Computed values

Ga₂MnSi₃ (Pbcn) was studied in DFT (r2SCAN), where its net magnetic moment μ equals 0.0 Bohr magnetons per atom.
Within DFT (r2SCAN), TiNaKF₆ (Pna2₁) is found to have a net magnetic moment μ of 0.0 Bohr magnetons per atom.
Within DFT (r2SCAN), Pt₃O₄ (Cmmm) is found to have a V/N of 13 Å3/atom.
Fe₂MnTi₃N (Fd3̄m) was studied in DFT (PBEsol), where its net magnetic moment μ equals 0.2 Bohr magnetons per atom.